At the r2SCAN+rVV10 and r2SCAN level, SrTeSe2 [Pmn21] shows a polaronic electron mass of 0.61 mₑ. According to r2SCAN+rVV10, the 197Au Mössbauer parameters of FrAuSe2 [P4/mbm] has a gold quadrupole splitting Δ of 2.19 mm/s, a main component Vzz of the EFG tensor at Au of 19.7 ×10²¹ V/m² and a quadrupole asymmetry parameter for gold of 0.53. At the r2SCAN+rVV10 level, Ba2AuInTe5 [Cmc21] shows a main component Vzz of the EFG tensor at Au of 31.7 ×10²¹ V/m², a quadrupole asymmetry parameter for gold of 0.14, an unsigned quadrupole coupling constant (QCC) of Au of 420 MHz and a max. NQR freq. (Au) of 211 MHz. According to r2SCAN, alpha-BiB3O6 [C2] (calculated at 300 K) has a median vg (heat carriers) of 3.1 km/s. At the HSE06 level, La3NiAl2O9 [P-3m1] shows a largest absolute integrated magnetization in any Ni atomic sphere of 0.97 μB. At the HSE06 with a spin-orbit shift level, Bi2Te2Se/HfSeS bilayer shows a calculated Eg(HfSeS) of 1.411 eV and a calculated Eg(Bi2Te2Se) of 0.506 eV. At the HSE06 + spin-orbit coupling level, In0.1875Ga0.8125N/Al0.5625Ga0.4375N on GaN(0001) (remark: this method failed a lab check: barrier for holes) shows a valence band offset Ev(In0.1875Ga0.8125N) − Ev(Al0.5625Ga0.4375N) of 0.507 eV. At the r2SCAN level, CaPdPt2O6 [Cmmm] shows a polaronic electron mass of 3.2 mₑ. According to r2SCAN, PdCu4Au [P21/m] has an unsigned quadrupole coupling constant (QCC) of Au of 22.8 MHz and a max. NQR freq. (Au) of 11.4 MHz. At the r2SCAN level, LaBiV2O8 [I-4m2] shows a one-dimensional r.m.s. amplitude of vibration of lanthanum atoms at 298 K of 0.078 Å, a one-dimensional r.m.s. amplitude of vibration of bismuth atoms at 298 K of 0.108 Å, a one-dimensional r.m.s. amplitude of vibration of vanadium atoms at 298 K of 0.079 Å and a one-dimensional r.m.s. amplitude of vibration of oxygen atoms at 298 K of 0.114 Å. According to r2SCAN, BiP4O12 [C2/c] has a density-of-states mass of conduction electrons of 8.5 mₑ, an effective DOS Nc (T = 300 K) of 6.2e+20 cm^-3, a gap to the next-higher conduction band in the same spin channel of 0.00 eV, a valence-band hole effective mass of 13 mₑ, a mdh* of 6.2 mₑ and an effective density of states for holes at T = 300 K of 3.9e+20 cm^-3. According to r2SCAN, Ba3CaIrO6 [R-3c] has an Ir spin moment magnitude (with SOC) of 0.11 μB and a total spin mag. moment incl. SO coupling of 0.20 μB per formula unit. At the r2SCAN+rVV10 level, Ba6RhP2 [C2/m] shows a dNN(Ba–Rh) of 3.03 Å and a dNN(Ba–P) of 3.14 Å. At the r2SCAN level, MnRuP [Pm] shows a dNN(Mn–P) of 2.20 Å and a dNN(Ru–P) of 2.31 Å. At the r2SCAN level, Nb3Mg on amorphous SiO2 (remark: a learned potential made the glass) shows an unrelaxed work of separation of 1.475 J m⁻². According to r2SCAN+rVV10, 1L SnSe2 contacted by In (001) has a change in vacuum level upon adsorption of the 2D material of 1.067 eV. According to r2SCAN + spin-orbit coupling, NiRh2Ir2 [Immm] has a magnetocrystalline anisotropy constant of 0.14 MJ/m³, a magnetic anisotropy energy (MAE) of 0.058 meV per magnetic atom and a net spin magnetization of 0.10 T. At the r2SCAN+rVV10 level, a film of fluorite CaF2 (111) on cubic Ge (111) shows a work of interfacial separation of 0.34 J m⁻² and an interfacial dipole of -0.20 eV. According to r2SCAN, NiIr2Ga3 [P4/mmm] has an unsigned quadrupole coupling constant (QCC) of Ir of 113 MHz and a max. NQR freq. (Ir) of 56.5 MHz. According to r2SCAN, MoRhPdPt [P4mm] has a main component Vzz of the EFG tensor at Mo of 0.96 ×10²¹ V/m², an unsigned quadrupole coupling constant (QCC) of Mo of 0.513 MHz and a max. NQR freq. (Mo) of 0.154 MHz. At the HSE06 + spin-orbit coupling level, Cu3POSe3 [Cm] shows a 600 K undoped thermopower along the axis of third-highest σ of 86 μV/K. According to r2SCAN, GdOsIrSi2 [I-4m2] has an unsigned quadrupole coupling constant (QCC) of Os of 128 MHz, a max. NQR freq. (Os) of 64.0 MHz, a main component Vzz of the EFG tensor at Ir of 11.4 ×10²¹ V/m², a quadrupole asymmetry parameter for iridium of 0.00, an unsigned quadrupole coupling constant (QCC) of Ir of 225 MHz and a max. NQR freq. (Ir) of 113 MHz. According to r2SCAN + spin-orbit coupling, MnGeSe3 [R-3] has a magnetocrystalline anisotropy constant of -1.94 MJ/m³ and a magnetic anisotropy energy (MAE) of -1.4 meV per magnetic atom. At the r2SCAN with HSE06's shift level, amorphous Sb9Te54Se37 shows a calculated E_Tauc of 0.753 eV.